First-principles data

[HSE] silicon dangling bond with three oxygen neighbors close to the interface of nitrided SiO2 with Si(001), 5.9 Å into the amorphous SiO2 from interface 1 (remark: one site in one model; one charge is only metastable; this method missed its lab check): (0/-1) charge transition level above the Si VBM = 1.85 eV, CTL (0/-1) depth below the Si CBM = -0.72 eV, (0/-1) charge transition level above the VBM of amorphous SiO2 = 5.63 eV, CTL (0/-1) depth below the a-SiO2 CBM = 1.84 eV